DFT results

| Crystal | Symmetry | Method | Result |
|---|---|---|---|
| Ag2CdO4 | I4_1/a | r²SCAN | rms thermal displacement of Ag atoms parallel to c at 298 K 0.065 Å; √⟨u_⊥c²⟩ of Ag at 298 K 0.071 Å; rms thermal displacement of Cd atoms parallel to c at 298 K 0.096 Å; √⟨u_⊥c²⟩ of Cd at 298 K 0.083 Å; rms thermal displacement of O atoms parallel to c at 298 K 0.079 Å; √⟨u_⊥c²⟩ of O at 298 K 0.090 Å |
| AlVO4 (aluminum orthovanadate) | Cmcm | r²SCAN | r.m.s. amplitude of vibration of oxygen parallel to the a axis at 298 K 0.076 Å; r.m.s. amplitude of vibration of oxygen parallel to the b axis at 298 K 0.074 Å; rms thermal displacement of O atoms parallel to c at 298 K 0.074 Å |